First-principles data

1. Nd2CuAgPb2(10-12) surface (P3m1): r²SCAN CH4 adsorption energy ΔE_ads in the molecular state from r2SCAN -0.26 eV
2. L1₁-ordered PtCu(01-12) surface: r²SCAN CH4 adsorption energy ΔE_ads in the molecular state from r2SCAN -0.08 eV, r2SCAN energy of CH4 fragments coadsorbed on neighboring sites -0.03 eV